Simulation summary

Crystal  Case  Method  Remark  Result
thermal ALD of CuAl on Al/Cu-terminated η2-CuAl(001) (axes b < c < a) from Cu(hfac)(cod), then Al(C2H5)3  doses: 10 Pa for 2 s then 100 Pa for 10 s, with 5 s purges, cod: 1,5-cyclooctadiene, hfac: hexafluoroacetylacetonate  a mean-field microkinetic model on rev-vdW-DF2 (worse than guessing on published processes)  this model missed its lab check; the precursor already loosens a ligand as it lands; the model has no sink for the precursor's carbon, so any that stays limits growth; saturation is unsure, as dense layers rebuild the surface; no growth of CuAl, with solid C favoured; that may be false, as this functional puts deposition too far uphill; the co-reactant alone keeps depositing its own metal  net areal density of Al atoms added per cycle at 400 °C 0.0085 atoms/nm²; net areal density of Cu atoms added per cycle at 400 °C 0.00 atoms/nm²
thermal ALD of CuAl2 on Al/Cu-terminated θ-CuAl2(101) from Cu(hfac)(vtms), then AlH3(N(CH3)3)  doses: 10 Pa for 2 s then 100 Pa for 10 s, with 5 s purges, hfac: hexafluoroacetylacetonate, vtms: vinyltrimethylsilane, SiC5H12  a mean-field microkinetic model on r²SCAN+rVV10//rev-vdW-DF2 (worse than guessing on published processes)  this model missed its lab check; the precursor already loosens a ligand as it lands; the model has no sink for the precursor's carbon, so any that stays limits growth; some by-products' volatility is assumed; saturation is unsure, as dense layers rebuild the surface; the cycles deposit an excess of the co-reactant's metal, off the film's composition, with solid Al2O3 favoured; the co-reactant alone keeps depositing its own metal; not yet steady  net areal density of Al atoms added per cycle at 300 °C 1e+07 atoms/nm²; net areal density of Cu atoms added per cycle at 300 °C 0.28 atoms/nm²
thermal ALD of Ni2Al3 on Al-terminated Ni2Al3(10-11) from Ni(PF3)4, then Al(CH3)2Cl, then H2  doses: 10 Pa for 2 s then 100 Pa for 10 s then 100 Pa for 10 s, with 5 s purges  a mean-field microkinetic model on r²SCAN+rVV10//rev-vdW-DF2 (worse than guessing on published processes)  this model missed its lab check; saturation is unsure, as dense layers rebuild the surface; no growth of Ni2Al3, with solid C favoured; that may be false, as this functional puts deposition too far uphill  net areal density of Al atoms added per cycle at 200 °C 0.00 atoms/nm²; net areal density of Ni atoms added per cycle at 200 °C 0.00 atoms/nm²
thermal ALD of ZrAl3 on Al-terminated D023-ZrAl3(110) from ZrF4, then Al(CH3CH(CH2)CH3)3  doses: 10 Pa for 2 s then 100 Pa for 10 s, with 5 s purges  a mean-field microkinetic model on rev-vdW-DF2 (worse than guessing on published processes)  this model missed its lab check; the cycles deposit an excess of the co-reactant's metal, off the film's composition; the amount may depend on the film's assumed reach; the co-reactant alone keeps depositing its own metal; the outcome rests on a by-product's vapour pressure, which is very unsure  net areal density of Al atoms added per cycle at 400 °C 7.2e+06 atoms/nm²; net areal density of Zr atoms added per cycle at 400 °C 4.2 atoms/nm²
Co(iPr-DAD)2/Al(CH3)3/H2 thermal ALD process for CoAl on Al/Co-terminated CoAl(110)  doses: 10 Pa for 2 s then 100 Pa for 10 s then 100 Pa for 10 s, with 5 s purges, iPr-dad: 1,4-diisopropyl-1,4-diazabutadiene  a mean-field microkinetic model on optB88-vdW//rev-vdW-DF2 (worse than guessing on published processes)  this model missed its lab check; the model has no sink for the precursor's carbon, so any that stays limits growth; no growth of CoAl, with solid AlN favoured; that may be false, as this functional puts deposition too far uphill  net areal density of Al atoms added per cycle at 200 °C 0.17 atoms/nm²; net areal density of Co atoms added per cycle at 200 °C 0.051 atoms/nm²
thermal ALD of NiAl from cyclopentadienyl nickel nitrosyl with subsequent AlH(CH3)2 doses, on the (100) face of NiAl terminated by Al  doses: 10 Pa for 2 s then 100 Pa for 10 s, with 5 s purges  a mean-field microkinetic model on RPBE//rev-vdW-DF2 (worse than guessing on published processes)  this model missed its lab check; growth from the precursor alone may be false; the precursor already loosens a ligand as it lands; the model has no sink for the precursor's carbon, so any that stays limits growth; saturation is unsure, as dense layers rebuild the surface; the cycles deposit an excess of the co-reactant's metal, with solid C favoured; the co-reactant alone keeps depositing its own metal; not yet steady  net areal density of Al atoms added per cycle at 400 °C 3300 atoms/nm²; net areal density of Ni atoms added per cycle at 400 °C 0.048 atoms/nm²
thermal ALD of Al3Ta on Al-terminated Al3Ta(110) from Ta((CH3)3CN)(N(CH3)2)3, then Al(N(CH3)2)3, then H2  doses: 10 Pa for 2 s then 100 Pa for 10 s then 100 Pa for 10 s, with 5 s purges  a mean-field microkinetic model on optB88-vdW//rev-vdW-DF2 (worse than guessing on published processes)  this model missed its lab check; growth from the precursor alone may be false; the model has no sink for the precursor's carbon, so any that stays limits growth; saturation is unsure, as dense layers rebuild the surface; no growth of Al3Ta, with solid AlN favoured; that may be false, as this functional puts deposition too far uphill; the precursor alone deposits more if its residues can form a compound; not yet steady; a gap in growth may be false, as a full layer can jam in the model  net areal density of Al atoms added per cycle at 400 °C 0.066 atoms/nm²; net areal density of Ta atoms added per cycle at 400 °C 0.015 atoms/nm²
RuAl film grown by thermal ALD from successive RuH2(PF3)4, Al(CH3)3 and H2 exposures, in that order, on Al-terminated RuAl(100)  doses: 10 Pa for 2 s then 100 Pa for 10 s then 100 Pa for 10 s, with 5 s purges  a mean-field microkinetic model on r²SCAN+rVV10//rev-vdW-DF2 (worse than guessing on published processes)  this model missed its lab check; growth from the precursor alone may be false; the cycles deposit an excess of the co-reactant's metal, with solid AlP favoured; the co-reactant alone keeps depositing its own metal  net areal density of Al atoms added per cycle at 400 °C 58 atoms/nm²; net areal density of Ru atoms added per cycle at 400 °C 0.010 atoms/nm²
Al3Ti film grown by thermal ALD from successive TiF4, Al(CH3)2Cl and H2 exposures, in that order, on Al-terminated Al3Ti(110)  doses: 10 Pa for 2 s then 100 Pa for 10 s then 100 Pa for 10 s, with 5 s purges  a mean-field microkinetic model on optB88-vdW//rev-vdW-DF2 (worse than guessing on published processes)  this model missed its lab check; saturation is unsure, as dense layers rebuild the surface; no growth of Al3Ti, with solid TiC favoured; that may be false, as this functional puts deposition too far uphill  net areal density of Al atoms added per cycle at 200 °C -0.020 atoms/nm²; net areal density of Ti atoms added per cycle at 200 °C -0.0067 atoms/nm²
thermal atomic layer deposition of IrAl on the Al/Ir-terminated IrAl(110) surface with sequential Ir(CH2CHCH2)3 and Al(CH3CH(CH2)CH3)3 pulses  doses: 10 Pa for 2 s then 100 Pa for 10 s, with 5 s purges  a mean-field microkinetic model on r²SCAN+rVV10//rev-vdW-DF2 (worse than guessing on published processes)  this model missed its lab check; the model has no sink for the precursor's carbon, so any that stays limits growth; no growth of IrAl; that may be false, as this functional puts deposition too far uphill  net areal density of Al atoms added per cycle at 100 °C 0.00 atoms/nm²; net areal density of Ir atoms added per cycle at 100 °C 0.00 atoms/nm²